We ran HSE06 on tetragonal HfO₂ and found that its calculated largest gap near EF is 6.298 eV and its calculated occupied-unoccupied gap is 6.298 eV. Experimentally, HfO2 (phase not stated) has a band gap of 5.6 eV.
We ran mBJ on the point defect Zn_Mg[0] in MgZnSi₂O₆ (No. 146) (40-atom cell) and found that its calculated largest gap near EF is 6.379 eV and its calculated occupied-unoccupied gap is 6.379 eV.
When Br substituting for Cl in LiCl (P63mc) (1 in 24) is calculated with HSE06, the calculated largest gap near EF is 7.031 eV and the calculated occupied-unoccupied gap is 7.031 eV. Experiment gives undoped LiCl (NaCl structure, Fm-3m) a band gap of 9.3 eV.
When the point defect Ag_Mg in Mg₃ZnTe₄ (No. 215) (1 in 12) is calculated with AM05, the calculated largest gap near EF is 1.522 eV and the calculated occupied-unoccupied gap is 0.000 eV.
We ran r²SCAN on a neutral N vacancy (next to 4 Ge) in Ge5SiN8 (F-43m) (28-atom cell) and found that its calculated largest gap near EF is 1.054 eV and its calculated occupied-unoccupied gap is 0.000 eV.
We ran PBEsol on Zn₃In₂O₆ (No. 160) and found that its calculated largest gap near EF is 0.619 eV and its calculated occupied-unoccupied gap is 0.619 eV. Measurements on Zn3In2O6 (lamellar, wurtzite-type ZnO slabs interspersed with InO3 lamella, R-3m) find a band gap of 2.6 eV.
We ran PBEsol on the point defect Oᵢ[0] in NaSb (No. 14) (32-atom cell) (remark: doubtful: the k-points may have missed a band edge, or a crossing of bands) and found that its calculated largest gap near EF is 0.547 eV and its calculated occupied-unoccupied gap is 0.547 eV. When undoped NaSb (monoclinic, P21/c) is measured, the band gap is 0.8 eV (approximate).
When Li₂CdGeO₄ (No. 20) is calculated with SCAN, the calculated largest gap near EF is 2.817 eV and the calculated occupied-unoccupied gap is 2.817 eV.